First-principles data

## V<sub>2</sub>Se<sub>3</sub> (space group P2<sub>1</sub>/m, no. 11)
DFT (PBEsol) results
lattice parameter a: 6.254 angstrom
cell length b: 3.268 angstrom
c-axis length: 8.636 angstrom
density ρ: 6.570 g/cm3
average nearest-neighbor distance: 2.417 angstrom
conventional unit-cell parameter β: 104.0 degrees

## InAl<sub>3</sub>PAs<sub>3</sub> (space group P3m1, no. 156), (11-20) surface, 10.1 Å film
HSE06 hybrid DFT results
computed VBM–CBM gap: 1.98 eV

## AgZn<sub>4</sub> (space group C2/m, no. 12), (0 0 1) surface, 11.0 Å film
HSE06 hybrid DFT results
computed VBM–CBM gap: 0.00 eV

## LiBeN (space group P21/c), (001) surface, 4.7 Å film
HISS results
computed minimum direct band gap: 3.053 eV